{"formula": "sodium plumbate", "sg": "C2/c", "case": "temperature: 300", "xc": "Boltzmann equation in r2SCAN", "mean lattice thermal conductivity at 300 K by the Boltzmann equation in r2SCAN [W/(m K)]": 3.40, "lattice thermal conductivity in r2SCAN at 300 K in the worst direction [W/(m K)]": 2.79, "ratio of the best direction's lattice thermal conductivity to the worst's at 300 K by the Boltzmann equation in r2SCAN": 1.49, "mean width of the phonons, as a share of their frequency, at 300 K by the Boltzmann equation in r2SCAN [%]": 3.90, "share of the lattice thermal conductivity that is tunnelling between modes at 300 K by the Boltzmann equation in r2SCAN [%]": 11.05}
{"formula": "NaMnCl4", "sg": "P2/c", "case": "temperature: 300", "xc": "Boltzmann equation in r2SCAN+rVV10", "remark": "without scattering by spins", "mean lattice thermal conductivity at 300 K by the Boltzmann equation in r2SCAN [W/(m K)]": 0.84, "lattice thermal conductivity in its worst direction at 300 K by the Boltzmann equation in r2SCAN [W/(m K)]": 0.66, "ratio of the lattice thermal conductivity in r2SCAN with dispersion forces at 300 K in the best direction to that in the worst": 1.74}
{"formula": "MgBe2Te3 (magnesium beryllium telluride)", "sg": "Cc", "case": "temperature: 300, grain: 1", "xc": "Boltzmann equation in r2SCAN+rVV10", "mean lattice thermal conductivity at 300 K by the Boltzmann equation in r2SCAN [W/(m K)]": 15.45, "lattice thermal conductivity in its worst direction at 300 K by the Boltzmann equation in r2SCAN [W/(m K)]": 14.65, "ratio of the best direction's lattice thermal conductivity to the worst's at 300 K by the Boltzmann equation in r2SCAN": 1.09, "mean width of the phonons, as a share of their frequency, at 300 K by the Boltzmann equation in r2SCAN [%]": 0.54, "share of the lattice thermal conductivity that is tunnelling between modes at 300 K by the Boltzmann equation in r2SCAN [%]": 0.72, "mean lattice thermal conductivity in grains of 1 nm at 300 K by the Boltzmann equation in r2SCAN [W/(m K)]": 0.490}
{"formula": "Zr3SnO8 (zirconium tin oxide)", "sg": "P2", "case": "temperature: 300", "xc": "Boltzmann equation in r2SCAN", "mean lattice thermal conductivity at 300 K by the Boltzmann equation in r2SCAN [W/(m K)]": 7.56, "lattice thermal conductivity in r2SCAN at 300 K in the worst direction [W/(m K)]": 5.57, "ratio of the best direction's lattice thermal conductivity to the worst's at 300 K by the Boltzmann equation in r2SCAN": 1.63, "mean width of the phonons, as a share of their frequency, at 300 K by the Boltzmann equation in r2SCAN [%]": 1.72, "share of the lattice thermal conductivity that is tunnelling between modes at 300 K by the Boltzmann equation in r2SCAN [%]": 5.69}
{"formula": "ordered SrSe0.75S0.25", "sg": "Pm-3m", "case": "temperature: 300, grain: 20", "xc": "Boltzmann equation in r2SCAN+rVV10", "mean lattice thermal conductivity at 300 K by the Boltzmann equation in r2SCAN [W/(m K)]": 9.89, "lattice thermal conductivity in its worst direction at 300 K by the Boltzmann equation in r2SCAN [W/(m K)]": 9.89, "ratio of the best direction's lattice thermal conductivity to the worst's at 300 K by the Boltzmann equation in r2SCAN": 1.00, "mean width of the phonons, as a share of their frequency, at 300 K by the Boltzmann equation in r2SCAN [%]": 1.10, "share of the lattice thermal conductivity that is tunnelling between modes at 300 K by the Boltzmann equation in r2SCAN [%]": 2.00, "mean lattice thermal conductivity in r2SCAN with dispersion forces at 300 K in grains of 20 nm [W/(m K)]": 3.28}
{"formula": "diindium triselenide", "sg": "Cc", "case": "temperature: 300", "xc": "Boltzmann equation in r2SCAN+rVV10", "mean lattice thermal conductivity at 300 K by the Boltzmann equation in r2SCAN [W/(m K)]": 2.14, "lattice thermal conductivity in its worst direction at 300 K by the Boltzmann equation in r2SCAN [W/(m K)]": 1.64, "ratio of the best direction's lattice thermal conductivity to the worst's at 300 K by the Boltzmann equation in r2SCAN": 1.61, "mean width of the phonons, as a share of their frequency, at 300 K by the Boltzmann equation in r2SCAN [%]": 1.57, "share of the lattice thermal conductivity that is tunnelling between modes at 300 K by the Boltzmann equation in r2SCAN [%]": 4.09, "experiment": "In2Se3 (α1, hexagonal): thermal conductivity = 1.05 W/(m K) (300 K, lattice part)"}
{"formula": "HfSnO4 (hafnium tin oxide)", "sg": "P2/c", "case": "temperature: 300", "xc": "Boltzmann equation in r2SCAN", "mean lattice thermal conductivity at 300 K by the Boltzmann equation in r2SCAN [W/(m K)]": 15.88, "lattice thermal conductivity in r2SCAN at 300 K in the worst direction [W/(m K)]": 12.52, "ratio of the lattice thermal conductivity in r2SCAN at 300 K in the best direction to that in the worst": 1.49, "mean width of the phonons, as a share of their frequency, in r2SCAN at 300 K [%]": 1.1, "share of the lattice thermal conductivity that is tunnelling between modes at 300 K by the Boltzmann equation in r2SCAN [%]": 1.95}
{"formula": "BiInS3 (bismuth indium sulfide)", "sg": "Pnma", "case": "temperature: 300", "xc": "Boltzmann equation in r2SCAN+rVV10", "mean lattice thermal conductivity at 300 K by the Boltzmann equation in r2SCAN [W/(m K)]": 1.52, "lattice thermal conductivity in its worst direction at 300 K by the Boltzmann equation in r2SCAN [W/(m K)]": 0.92, "ratio of the best direction's lattice thermal conductivity to the worst's at 300 K by the Boltzmann equation in r2SCAN": 2.70, "mean width of the phonons, as a share of their frequency, at 300 K by the Boltzmann equation in r2SCAN [%]": 3.69, "share of the lattice thermal conductivity that is tunnelling between modes at 300 K by the Boltzmann equation in r2SCAN [%]": 15.04}
{"formula": "Zn3In2Te6 (zinc indium telluride)", "sg": "C2", "case": "temperature: 300", "xc": "Boltzmann equation in r2SCAN+rVV10", "mean lattice thermal conductivity at 300 K by the Boltzmann equation in r2SCAN [W/(m K)]": 4.10, "lattice thermal conductivity in its worst direction at 300 K by the Boltzmann equation in r2SCAN [W/(m K)]": 3.32, "ratio of the best direction's lattice thermal conductivity to the worst's at 300 K by the Boltzmann equation in r2SCAN": 1.40, "mean width of the phonons, as a share of their frequency, at 300 K by the Boltzmann equation in r2SCAN [%]": 1.05, "share of the lattice thermal conductivity that is tunnelling between modes at 300 K by the Boltzmann equation in r2SCAN [%]": 1.92}
{"formula": "S4 Si1 Zn2", "sg": "I-4", "case": "temperature: 300", "xc": "Boltzmann equation in r2SCAN", "mean lattice thermal conductivity at 300 K by the Boltzmann equation in r2SCAN [W/(m K)]": 11.03, "lattice thermal conductivity in its worst direction at 300 K by the Boltzmann equation in r2SCAN [W/(m K)]": 10.58, "ratio of the best direction's lattice thermal conductivity to the worst's at 300 K by the Boltzmann equation in r2SCAN": 1.06, "mean width of the phonons, as a share of their frequency, at 300 K by the Boltzmann equation in r2SCAN [%]": 1.11, "share of the lattice thermal conductivity that is tunnelling between modes at 300 K by the Boltzmann equation in r2SCAN [%]": 0.71}
{"formula": "CsCuZrS3 (cesium copper zirconium sulfide)", "sg": "Cmcm", "case": "temperature: 300", "xc": "Boltzmann equation in r2SCAN+rVV10", "mean lattice thermal conductivity at 300 K by the Boltzmann equation in r2SCAN [W/(m K)]": 3.11, "lattice thermal conductivity in its worst direction at 300 K by the Boltzmann equation in r2SCAN [W/(m K)]": 1.15, "ratio of the best direction's lattice thermal conductivity to the worst's at 300 K by the Boltzmann equation in r2SCAN": 4.15, "mean width of the phonons, as a share of their frequency, in r2SCAN with dispersion forces at 300 K [%]": 2.6, "share of the lattice thermal conductivity that is tunnelling between modes in r2SCAN with dispersion forces at 300 K [%]": 5.84}
{"formula": "ordered Mg0.5Cd0.5Se0.5S0.5", "sg": "Pna2_1", "case": "temperature: 300", "xc": "Boltzmann equation in r2SCAN", "mean lattice thermal conductivity at 300 K by the Boltzmann equation in r2SCAN [W/(m K)]": 5.24, "lattice thermal conductivity in its worst direction at 300 K by the Boltzmann equation in r2SCAN [W/(m K)]": 5.04, "ratio of the best direction's lattice thermal conductivity to the worst's at 300 K by the Boltzmann equation in r2SCAN": 1.11, "mean width of the phonons, as a share of their frequency, at 300 K by the Boltzmann equation in r2SCAN [%]": 1.32, "share of the lattice thermal conductivity that is tunnelling between modes at 300 K by the Boltzmann equation in r2SCAN [%]": 1.77}
{"formula": "YWN2 (yttrium tungsten nitride)", "sg": "P-1", "case": "temperature: 300, grain: 20", "xc": "Boltzmann equation in r2SCAN", "remark": "without scattering by electrons", "mean lattice thermal conductivity at 300 K by the Boltzmann equation in r2SCAN [W/(m K)]": 13.37, "lattice thermal conductivity in its worst direction at 300 K by the Boltzmann equation in r2SCAN [W/(m K)]": 10.94, "ratio of the best direction's lattice thermal conductivity to the worst's at 300 K by the Boltzmann equation in r2SCAN": 1.38, "mean lattice thermal conductivity in r2SCAN at 300 K in grains of 20 nm [W/(m K)]": 4.83}
{"formula": "rhombohedral antimony tritelluride", "sg": "R-3m", "case": "temperature: 300", "xc": "Boltzmann equation in r2SCAN+D4", "mean lattice thermal conductivity at 300 K by the Boltzmann equation in r2SCAN [W/(m K)]": 1.49, "lattice thermal conductivity in r2SCAN with dispersion forces at 300 K in the worst direction [W/(m K)]": 0.612, "ratio of the best direction's lattice thermal conductivity to the worst's at 300 K by the Boltzmann equation in r2SCAN": 3.16, "mean width of the phonons, as a share of their frequency, in r2SCAN with dispersion forces at 300 K [%]": 3.6, "share of the lattice thermal conductivity that is tunnelling between modes at 300 K by the Boltzmann equation in r2SCAN [%]": 10.82, "experiment": "thermal conductivity = 2.4 W/(m K) (tetradymite, 300 K)"}
{"formula": "LaVN3 (lanthanum vanadium nitride)", "sg": "P2_1/c", "case": "temperature: 300", "xc": "Boltzmann equation in r2SCAN", "mean lattice thermal conductivity at 300 K by the Boltzmann equation in r2SCAN [W/(m K)]": 4.31, "lattice thermal conductivity in its worst direction at 300 K by the Boltzmann equation in r2SCAN [W/(m K)]": 3.62, "ratio of the best direction's lattice thermal conductivity to the worst's at 300 K by the Boltzmann equation in r2SCAN": 1.42, "mean width of the phonons, as a share of their frequency, at 300 K by the Boltzmann equation in r2SCAN [%]": 2.01, "share of the lattice thermal conductivity that is tunnelling between modes at 300 K by the Boltzmann equation in r2SCAN [%]": 5.18}
{"formula": "chalcopyrite copper gallium telluride", "sg": "I-42d", "case": "temperature: 300", "xc": "Boltzmann equation in r2SCAN", "mean lattice thermal conductivity at 300 K by the Boltzmann equation in r2SCAN [W/(m K)]": 11.83, "lattice thermal conductivity in r2SCAN at 300 K in the worst direction [W/(m K)]": 11.8, "ratio of the best direction's lattice thermal conductivity to the worst's at 300 K by the Boltzmann equation in r2SCAN": 1.00, "mean width of the phonons, as a share of their frequency, at 300 K by the Boltzmann equation in r2SCAN [%]": 1.01, "share of the lattice thermal conductivity that is tunnelling between modes at 300 K by the Boltzmann equation in r2SCAN [%]": 1.23, "experiment": "thermal conductivity = 0.064 W/(cm K) (chalcopyrite)"}